DFT results

DFT (PBEsol) run on Zn2Pd3Pt3 in #47 (remark: without LO-TO splitting) finished: highest phonon wavenumber at q = 0 (without LO–TO splitting) = 214 cm⁻¹
rVV10 run on VBr2Cl in Ama2 finished: electronic density of states near the Fermi level (within about 0.2 eV) = 0.696 states/eV per atom, spin polarisation near the Fermi level = 98.89 %, highest spin magnetic moment among all atomic sites = 1.815 μ_B
hybrid DFT (HSE06) run on ZrPd3Ge2Si2 in Pm finished: theoretical Eg = 0.0 eV
revTPSS run on Lu3PBi2 in P-3m1 finished: electronic density of states near the Fermi level (within about 0.2 eV) = 0.228 states/eV per atom
AM05 run on LiYRhSb in #216 finished: ΔHf = -0.8 eV atom⁻¹
DFT (r2SCAN) run on Cu6MgGe in #65, P4/mmm-ordered finished: cell parameter a = 5.371 Å, b-axis length = 5.373 Å, c = 7.003 Å, density = 7.859 g/cc, mean nearest-neighbour (NN) spacing = 2.561 Å
PET-OMAD-S (machine-learned potential) run on TiHgS2 in R-3m finished: second-order elastic constant C44 = 3.72 GPa, Poisson's ratio νH in the Hill approximation = 0.336
DFT (PBEsol) run on Mn2Fe3Pt2Co in Pmm2 (remark: doubtful) finished: electronic density of states near the Fermi level (within about 0.2 eV) = 0.714 states/eV per atom, spin polarisation near the Fermi level = -9.69 %
SevenNet-0 (machine-learned potential) run on Nb4Mo8IrRh3 in #8, +1.5% (001) biaxial strain finished: total energy per atom referenced to zero strain = 8.567 meV/atom, ⟨σ∥⟩ (tension positive) = 5.587 GPa
DFT (PBEsol) run on gallium bismide (GaBi) in #10 finished: cell volume per atom = 25 Å^3/atom
DFT (PBEsol) run on CsRbCu2SbP in #164 finished: density = 4.873 g/cc, mean nearest-neighbour (NN) spacing = 2.813 Å, cell parameter a = 4.144 Å, c = 22.82 Å, avg. NN distance at the Cu site (3 neighbors) = 2.393 Å
PET-OMat-S (machine-learned potential) run on Lu3Co2Zn in #123, at the lattice parameters of Y3Co2Zn finished: second-order elastic constant C44 = 33.72 GPa, Poisson's ratio νH in the Hill approximation = 0.298, polycrystalline longitudinal elastic wave velocity vl = 3.046 km/s, isotropic aggregate VS = 1.633 km/s, Debye temperature ΘD from the average sound velocity = 199.6 K
DFT (PBEsol) run on Ce3Co2Zn2 in #12, at the lattice parameters of La3Co2Zn2 (remark: doubtful) finished: electronic density of states near the Fermi level (within about 0.2 eV) = 2.203 states/eV per atom
GAM run on CuCd2GaTe4 in #121 finished: ΔHf = -0.3 eV atom⁻¹
MACE-MPA-0 (machine-learned potential) run on BaRhO6Cl in P312 finished: lowest Γ-point phonon frequency excluding acoustic modes (imaginary reported as negative) = -120.8 cm⁻¹
DFT (r2SCAN) run on FePd8Cu2 in #12, -1% (001) biaxial strain finished: electronic density of states near the Fermi level (within about 0.4 eV) = 0.805 states/eV per atom, spin polarisation near the Fermi level = -28.00 %, highest spin magnetic moment among all atomic sites = 3.621 μ_B, total energy per atom referenced to zero strain = 2.402 meV/atom, ⟨σ∥⟩ (tension positive) = -2.642 GPa
EAM (force field) run on Co7Ni in #225 finished: GH = 63.36 GPa, VRH Young's modulus = 169.8 GPa, second-order elastic constant C11 = 218.0 GPa, second-order elastic constant C12 = 156.7 GPa, second-order elastic constant C44 = 102.5 GPa, Poisson's ratio νH in the Hill approximation = 0.340
DFT (r2SCAN) run on AlIn2N2P in Imm2 (remark: doubtful) finished: hole conductivity effective mass (directional harmonic mean) = 0.159 mₑ
PET-OMat-S (machine-learned potential) run on PtNi2Ge4 in #166, -2.4% (0001) biaxial strain finished: cell volume per atom = 15 Å^3/atom
MACE-MPA-0 (machine-learned potential) run on aluminium monotelluride (AlTe) in #225 finished: polycrystalline longitudinal elastic wave velocity vl = 3.701 km/s, isotropic aggregate VS = 2.196 km/s, Debye temperature ΘD from the average sound velocity = 246.4 K
OFR2 run on hcp aluminium, under uniaxial strain of +0.8% in the [0001] direction finished: electronic density of states near the Fermi level (within about 0.2 eV) = 0.416 states/eV per atom, average Fermi velocity = 14.44 10⁵ m/s
MS1 run on MnCu3Zn4 in #123, +1.5% (100) biaxial strain, out-of-plane dimension fixed finished: electronic density of states near the Fermi level (within about 0.2 eV) = 0.337 states/eV per atom, spin polarisation near the Fermi level = -21.25 %, highest spin magnetic moment among all atomic sites = 3.042 μ_B
SevenNet-l3i5 (machine-learned potential) run on PbMn2S6 in P-31m (remark: not the ground state; doubtful: it relaxed to a cell whose proportions differ from the given one's by over 8%) finished: lowest Γ-point phonon frequency excluding acoustic modes (imaginary reported as negative) = 26.63 cm⁻¹
SevenNet-l3i5 (machine-learned potential) run on Nb3Si5C8 in #156 (remark: without LO-TO splitting) finished: highest phonon wavenumber at q = 0 (without LO–TO splitting) = 805 cm⁻¹
EAM (force field) run on TaFeNi2 in #123 finished: cell volume per atom = 12 Å^3/atom
DFT (r2SCAN) run on CsRbIn2Br4 in #5, C2 chemical order, 67% hetero-pairs finished: theoretical Eg = 2.5 eV
rev-vdW-DF2 run on Fe2Zn3Ge in #194 (remark: doubtful: it includes the strain energy of another functional's geometry) finished: ΔHf = 0.3 eV atom⁻¹
PET-OMat-S (machine-learned potential) run on ordered In0.5Ga0.5As in #74 finished: ΔHf = 0.0 eV atom⁻¹
DFT (PBEsol) run on Au2CdGeSe3Te in #8 finished: cell volume per atom = 27 Å^3/atom
LAK run on SnWSSe3 in #6 finished: theoretical Eg = 0.0 eV
hybrid DFT (HSE06) run on CoCu5 in #65, under 5 GPa pressure finished: total magnetic moment per atom = 0.3 μB per atom
DFT-LDA run on ScPt5Sb in P4/mmm, at 1.5 GPa finished: electronic density of states near the Fermi level (within about 0.2 eV) = 0.169 states/eV per atom